When CaSi<sub>2</sub> (I4<sub>1</sub>/amd) is calculated with DFT (PBEsol), the bulk resistivity × MFP, c direction is 30.34 10⁻¹⁶ Ω m².

When NaAl2As2 (R-3m) (on the lattice of NaSn2As2) is calculated with rev-vdW-DF2, the bulk resistivity × MFP, c direction is 60.34 10⁻¹⁶ Ω m².

We ran PBE+D3(BJ) on 6R-TaS<sub>2</sub> (starting from R3m structure 2) and found that its bulk resistivity × MFP, c direction is 416.6 10⁻¹⁶ Ω m² and its energy relative to the 2H phase is 2.22 meV/atom.

When HfZr<sub>2</sub>C<sub>3</sub> (I4/mmm) (fixed HfTa<sub>2</sub>C<sub>3</sub> cell) is calculated with DFT (PBE), the bulk resistivity × MFP, c direction is 31.29 10⁻¹⁶ Ω m².

When hexagonal WC (P-6m2) (at 12 GPa) is calculated with r2SCAN meta-GGA, the bulk resistivity × MFP, c direction is 28.32 10⁻¹⁶ Ω m².

We ran DFT (PBE) on rhombohedral Ni3Se2 (R32) and found that its bulk resistivity × MFP, c direction is 19.16 10⁻¹⁶ Ω m².

When HfZr2N3 (I4/mmm) is calculated with DFT (PBE), the bulk resistivity × MFP, c direction is 11.32 10⁻¹⁶ Ω m².

We ran DFT (PBEsol) on CaIrSi<sub>3</sub> (I4mm) and found that its bulk resistivity × MFP, c direction is 12.99 10⁻¹⁶ Ω m².